Calculated properties

[r2SCAN+rVV10] wurtzite Zn0.67Mg0.33O containing 4.17 at.% calcium relative to total cations, zero stress, single Zn30Mg16Ca2O48 SQS, homogeneous polarization switching via the nonpolar h-BN-like phase (remark: not checked against measurements): switching barrier = 46.0 meV per formula unit, energy of the reversed state relative to the start, with the dopants left in place = 0.4 meV per formula unit, spontaneous polarization (half the charge switched along c) = 79.9 μC/cm²
[DD-PBE0 on HSE06 geometries] 3C-SiC (F-43m), Fe on Si's site, 3C polytype, charge 0, spin 2, about C3v symmetry, nucleus: C with 3 Si at 1.86 to 1.89 Å and 1 Fe at 1.97 Å, 1.97 Å from the atom with the most spin, mean of 3 alike (remark: may be spin-contaminated): isotropic ¹³C hyperfine coupling a = 3.69 MHz, axial ¹³C hyperfine coupling b (A∥ = a + 2b) = 3.53 MHz, net spin on the atom (in its Voronoi cell) = 0.132 electrons